Simulation summary

## AuSb (Fm-3m, cubic), neutral argon interstitial (Arᵢ), supercell of 32 atoms
hybrid DFT (HSE06) results
remark: doubtful: the cells may differ in a second way, such as a distortion that only some of them made, so their differences needn't come from the stated change
DOS near EF (about ±0.4 eV): 0.317 states/eV per atom

## CrMo3B4 (Cm)
PET-OMat-S (machine-learned potential) results
arithmetic mean of the Voigt and Reuss shear moduli: 173.9 GPa
Young's modulus E in the Hill approximation: 433.8 GPa
ω_max(Γ) of the simulation cell: 713.6 1/cm
formation energy referenced to the Cmcm phases of CrB and MoB: 24.01 meV atom⁻¹
Poisson's ratio νH in the Hill approximation: 0.247
longitudinal wave velocity of the polycrystalline aggregate: 8.045 km/s

## VSrO₃ (P2₁/m, monoclinic), (010) surface plane, film 7.9 angstroms in thickness
r2SCAN+D3(BJ)-ATM results
calculated energy band gap: 1.04 eV

## IrY₂Si₂ (P4/mbm, tetragonal), (100) surface plane, film 12.9 angstroms in thickness
r2SCAN+SOC results
DOS near EF (about ±0.2 eV): 0.573 states/eV per atom

## Al₂In₂NAs₃ (Amm2, orthorhombic)
DFT-PBEsol results
DOS near EF (about ±0.4 eV): 0.176 states/eV per atom

## Cd₂OS (Cm, monoclinic), (010) surface plane, film 9.7 angstroms in thickness
hybrid DFT (HSE06) results
surface energy γ: 0.45 J/m^2

## YLa₂P₂ (P4/mbm, tetragonal)
DFT (r2SCAN) results
calculated energy band gap: 0.00 eV

## NbZr₂Hf₂N₅ (C2, monoclinic)
HISS results
DOS near EF (about ±0.4 eV): 0.283 states/eV per atom

## Zr₅Ge₄ (P6₃/mcm, hexagonal), substitutional tantalum impurity at the zirconium site (TaZr) (7-fold site), substituted fraction x = 1/20
DFT (r2SCAN) results
DOS near EF (about ±0.4 eV): 0.439 states/eV per atom

## Cu₄Au₅Pd (Cmmm, orthorhombic)
EAM (force field) results
bulk modulus K: 141 GPa

## copper barium tin selenide (BaCu₂SnSe₄) (Ama2, orthorhombic), substitutional vanadium impurity at the tin site, substituted fraction x = 1/4
vdW-DF2 results
remark: doubtful: it includes the strain energy of another functional's geometry
ΔE_sub: -0.81 eV

## KRbS (Pnma, orthorhombic)
r2SCAN+D3(BJ)-ATM results
calculated largest energy gap near the Fermi level: 2.952 eV
calculated HOMO-LUMO gap: 2.952 eV

## Ta5WAl2C4 (P-3m1), neutral W vacancy, 48-atom cell, from the pure elements
DFT (r2SCAN) results
defect formation enthalpy ΔHf: 0.71 eV

## Ni₃Nb (P6₃/mmc, hexagonal), (0001) surface plane, film 8.5 angstroms in thickness
hybrid DFT (HSE06) results
electron work function: 4.86 eV

## ordered GaSe₀.₇₅S₀.₂₅ (C2/m, monoclinic), 2D slab, 3-layer
r2SCAN-L results
remark: doubtful
CBM depth below vacuum: 3.70 eV

## AlRhCl₆, substitutional cobalt impurity at the rhodium site (CoRh) in a sheet, substituted fraction x = 1/4
DFT (r2SCAN) results
E_vac − E_VBM: 7.27 eV

## HgCdBeS₃ (P3m1, trigonal)
DFT (LDA) results
remark: doubtful: it includes the strain energy of another functional's geometry
enthalpy of formation: -0.56 eV atom⁻¹

## Lu₅Ge₃C (P6₃/mcm, hexagonal), neutral carbon-site vacancy (VC), supercell of 36 atoms
DFT (r2SCAN) results
mean outward relaxation of the nearest neighbours around the defect: 0.259 Å
greatest distance moved by any host atom: 0.280 Å

## Ni₂PdCo₂ (R-3m, rhombohedral)
DFT (LDA) results
net magnetization: 0.95 Bohr magnetons per atom

## TaVMo6 (P4/mmm), neutral V-on-Mo antisite (site 1 of 3), 32-atom cell, from the pure elements
PET-MAD-S 1.6 (machine-learned potential) results
defect formation enthalpy ΔHf: -0.08 eV

## CuNi₂ (C2/c, monoclinic), (100) surface plane, film 9.5 angstroms in thickness
DFT (r2SCAN) results
net magnetization: 0.46 Bohr magnetons per atom

## Be4FeSi (F-43m), Ru substituting for Fe, 1 in 8
MS2 results
remark: doubtful: it includes the strain energy of another functional's geometry
ΔE_sub: -0.91 eV

## NbScSi (I4/mmm, tetragonal), (100) surface plane, film 3.8 angstroms in thickness
SevenNet-0 (machine-learned potential) results
surface energy γ: 1.84 J/m^2

## Ba3Zn4Ga2 (C2/m), Ge substituting for Ga, 16.7% Ge
DFT (r2SCAN) results
remark: doubtful: differences from other cells or methods may come from unequal k-meshes, smearings or other settings
lattice parameter a: 12.53 Å
lattice constant b: 4.466 Å
unit-cell parameter c: 9.216 Å
doped-site bond distance d_avg, averaged over the 3 nearest neighbours: 2.527 Å